Simulation summary

amorphous InGaZnO₄, O atom (of a hydroxyl; neighbours Zn at 2.04 Å (which has 4 O), Zn at 2.09 Å (5 O), In at 2.15 Å (6 O); H at 0.987 Å; 0.99 Å from the defect) at interstitial H (charge +1; as a hydroxyl; nearest metals Zn at 2.4 Å, Zn at 2.5 Å, Zn at 2.6 Å, In at 2.7 Å and Zn at 2.9 Å) by r²SCAN ΔSCF (remark: a learned potential made the glass; includes a lasting rearrangement of the glass; without the cell's charged background, about 0.2 eV higher per unit of positive charge) -> O 1s core-level shift (CLS) from the mean O binding energy in the pristine film 1.47 eV